Calculated properties

When a surface Si atom (bonded to 3 N, and to F of the adsorbate; 0.2 Å below the adsorbate-free surface's top heavy atom) beside reacted BF3 (split into BF2 (on N and Si) and F (on Si)) on β-Si3N4 (0001) surface without adsorbates (coverage 0.67 per nm²) is calculated with HSE06 ΔSCF on r2SCAN+rVV10 geometries (remark: its lab check passed, but had no case like this; the surface is metastable, as it has a lower form; other products may be lower), the core-level Si 2p3/2 binding energy (from the vacuum level of the adsorbate-free surface, calibrated to one measured line) is 108.31 eV and the core-level Si 2p3/2 binding-energy shift (relative to the substrate's own line) is 1.50 eV.